Calculated properties

We ran r2SCAN on Co interfacial diffusion along the coincidence boundary between Cu(111) and 3C-SiC(111) terminated by Si (domain-matched at 13:9 surface unit cells, 13.9° twist, SiC carrying strains of -1.4% and -1.4%) (remark: this method missed its lab check; an idealized interface) and found that its migration barrier of the pair of substitutional Co and a vacancy on Cu sites (along [-101]) is 1.03 eV, its migration barrier of the pair of substitutional Co and a vacancy on Cu sites (along [1-21]) is 1.03 eV, its migration barrier of the Co interstitial or interstitialcy (along [-101]) is 1.24 eV and its migration barrier of the Co interstitial or interstitialcy (along [1-21]) is 1.24 eV.